DFT results

## RbSc5Se8 (space group C2/m)
r2SCAN meta-GGA results
reciprocal of the direction-averaged inverse hole effective mass: 0.377 m0